Computed values

Task: estimate the DFT (r2SCAN) result for BaTeF6 [Fdd2] (+1% [010] uniaxial strain).
Answer: strain energy 0.139 meV/atom and uniaxial tensile stress (negative in compression) 0.678 GPa